Computed values

crystal; system; theory; remark; initial-state Zn 1s binding-energy shift (relative to its element's mean in the defect-free film) [eV]; initial-state Zn 1s binding-energy shift (relative to the same atom without the defect) [eV]
amorphous In-Zn-O with In:Zn = 1:5; "Zn atom (bonded to 3 O; to 4 O without the defect; 3.76 Å from the defect) at an O vacancy holding two H (charge +2; as one H on metal and a hydroxyl; the missing O was bonded to 4 Zn; nearest metals Zn at 1.7 Å, Zn at 2.0 Å, Zn at 2.2 Å, Zn at 2.6 Å and In at 3.1 Å)"; DFT (r2SCAN); "not checked against measurements; a learned potential made the glass; includes a lasting rearrangement of the glass; without the cell's charged background, about 0.2 eV higher per unit of positive charge; with the core hole its sign may differ"; 0.69; 0.47